DFT results

Within hybrid DFT (HSE06), Ag substituting for Li (site 1 of 3) in Li3NpO4 [Fmmm] (1 in 12) is found to have a theoretical E_LUMO − E_HOMO of 2.879 eV, a net spin magnetic moment per cell of 8 Bohr magnetons and a highest spin magnetic moment among all atomic sites of 1.732 Bohr magnetons. Sn₅Ge₃Si₄ [P3m1] was studied in hybrid DFT (HSE06), where its theoretical E_LUMO − E_HOMO equals 0.034 eV. A Cu atom occupying an Au lattice site in Hf₃Au₂Al [Fd-3m] (substituted fraction x = 1/8) was studied in hybrid DFT (HSE06), where its theoretical E_LUMO − E_HOMO equals 0.000 eV. Within B3LYP, a neutral missing Te atom (3-fold site) in CsMnTe₂ [P-1] (32-atom simulation cell) (remark: doubtful: the moment doesn't fit the electron count, so bands are partly filled on this k-mesh) is found to have a theoretical E_LUMO − E_HOMO of 0.000 eV, a net spin magnetic moment per cell of 1 Bohr magnetons and a highest spin magnetic moment among all atomic sites of 4.309 Bohr magnetons. Within rev-vdW-DF2, Hg₃Zn₃Se₄Te₂ [Cm] is found to have a theoretical E_LUMO − E_HOMO of 0.044 eV. A Ge atom occupying a Ga lattice site in In₃Ga₂AlSb₆ [P2] (substituted fraction x = 1/4) was studied in DFT (LDA), where its theoretical E_LUMO − E_HOMO equals 0.000 eV. Within DFT (PBEsol), a neutral missing N atom (next to 2 In, 2 Sc and 2 Y) in YScIn₂N₄ [P2₁/m] (32-atom simulation cell) is found to have a theoretical E_LUMO − E_HOMO of 0.000 eV. Within r2SCAN+rVV10, a neutral H interstitial in CoPbO6At [P312] (27-atom cell) is found to have a theoretical E_LUMO − E_HOMO of 0.267 eV. Within DFT (PBEsol), a Ge atom occupying a Ga lattice site in InMn₂GaO₆ [R3] (substituted fraction x = 1/4) is found to have a theoretical E_LUMO − E_HOMO of 0.000 eV. A Sb atom occupying a Sn lattice site (next to 2 S and 4 Se) in Pb₃Sn₂S₄Se [I4mm] (substituted fraction x = 1/10) was studied in hybrid DFT (HSE06), where its theoretical E_LUMO − E_HOMO equals 0.000 eV. A neutral missing Mo atom (next to 2 S, 2 Se and 2 Te) in Mo₄SSe₃Te₄ [P1] (24-atom simulation cell) was studied in rev-vdW-DF2, where its theoretical E_LUMO − E_HOMO equals 0.145 eV. A Mn atom occupying a Fe lattice site in NaLa₂FeO₆ [R-3] (substituted fraction x = 1/4) was studied in DD-RSH-CAM, where its theoretical E_LUMO − E_HOMO equals 0.861 eV, its net spin magnetic moment per cell equals 11 Bohr magnetons and its highest spin magnetic moment among all atomic sites equals 3.659 Bohr magnetons. Rh substituting for Sn in Ruddlesden-Popper Ba2SnO4 [I4/mmm] (1 in 5) was studied in hybrid DFT (HSE06), where its theoretical E_LUMO − E_HOMO equals 1.832 eV, its net spin magnetic moment per cell equals 1 Bohr magnetons and its highest spin magnetic moment among all atomic sites equals 0.692 Bohr magnetons. An In atom occupying a Cd lattice site in CdSnZn₂O₄ [Pm] (substituted fraction x = 1/4) was studied in DFT (LDA), where its theoretical E_LUMO − E_HOMO equals 0.000 eV. A Eu atom occupying a La lattice site in NaLaS₂O₈ [P-1] (substituted fraction x = 1/4) was studied in HISS, where its theoretical E_LUMO − E_HOMO equals 3.920 eV, its net spin magnetic moment per cell equals 6 Bohr magnetons and its highest spin magnetic moment among all atomic sites equals 5.976 Bohr magnetons. A Pb atom occupying an In lattice site (site 3 of 3) in InAlPSb [Pmm2] (substituted fraction x = 1/6) was studied in hybrid DFT (HSE06), where its theoretical E_LUMO − E_HOMO equals 0.000 eV.